Simulation summary

crystal	space group	system	functional	remark	result
Au₃Cu	Pm-3m, No. 221	As incorporated on the Au sublattice, sublattice concentration 1/24	HSE06	-	ΔE_sub 0.82 eV
Fe2C	Pbcm	(010) surface, 9.7 Å film	HSE06	doubtful: it includes the strain energy of another functional's geometry	surface energy 2.35 J m-2